the aqueous cleavage of the Ti-N bond of TiF3-NH2 (a cluster model of the oxidised surface of a nitride of Ti) by HF with H3O⁺, 3 further explicit waters, etchant at 1 mol/L, its parts already together, a path on which the metal first binds the new group by ωB97M-V/SMD//B3LYP-D4 (remark: this method missed its lab check; includes the metal's uptake of water; the metal may hold too few waters) => electronic energy of the first transition state relative to the separated reactants (Ti-F forms and H transfer) -143.5 kJ/mol
aqueous-phase scission of the tin–oxygen bond in Sn(OH)3-OSn(OH)3 (a molecular model for SnO2) by the F⁻ ion, 6 additional explicit H₂O, etchant at 1 mol L⁻¹, path starting with binding of the new group at the metal center by ωB97M-V/SMD//B3LYP-D4 (remark: this method missed its lab check; includes the metal's uptake of water; the metal may hold too few waters; forms with a further bridge, which can be much lower, were left out) => electronic energy of the first transition state relative to the separated reactants (Sn-F forms) -156.9 kJ/mol, electronic energy of the intermediate relative to the separated reactants (with the bond whole and a new group other than water on the metal) -230.0 kJ/mol, electronic energy of the product complex relative to the separated reactants -199.6 kJ/mol